Calculated properties

We ran r2SCAN+rVV10 on the etch step (*O)2SiF2 + CH3F(g) → (*O)SiF3 + *OCH3 (CH3F breaking the Si-O back bond; once the site has reacted with 1 HF) on amorphous SiO2 with 4.1 OH per nm² (at the Si that starts bonded to F at 1.57, F at 1.58, O at 1.60 and O at 1.61 Å, whose 1.61 Å bond breaks, 1.45 nm² cell) (remark: one patch of a glass that a learned potential made; one site of one small amorphous model; the surface is metastable, as it has a lower form) and found that its length of the new Si-F bond in the product is 1.58 Å and its length of the new O-C bond in the product is 1.44 Å. When the etch step (*Ge)(*Si)(*SiH)SiH + F2(g) → (*Ge)(*Si)SiHF + *SiHF (F2 breaking the Si-Si dimer bond; Ge in place of one of the site's Si neighbours) on Si(100)-(2×1), with one H on each dimer atom (1.18 nm² cell) is calculated with r2SCAN+rVV10, the length of the new Si-F bond in the product (shorter of two) is 1.60 Å and the length of the new Si-F bond in the product (longer of two) is 1.60 Å. When the etch step (*N)3SiF + HF(g) + HF(g) → (*N)2SiF2 + *NH + HF(g) (HF breaking the Si-N back bond, with a second HF as the proton's relay) on a-Si₃N₄ (4.3 F nm⁻², 4.3 NH nm⁻²) (at the Si that starts bonded to F at 1.58, N at 1.73, N at 1.77 and N at 1.80 Å, whose 1.80 Å bond breaks, 1.16 nm² cell) is calculated with r2SCAN+rVV10 (remark: its edge-sharing tetrahedra may be unusually reactive; one patch of a glass that a learned potential made; one site of one small amorphous model; the surface is metastable, as it has a lower form), the length of the new Si-F bond in the product is 1.58 Å and the length of the new N-H bond in the product is 1.02 Å.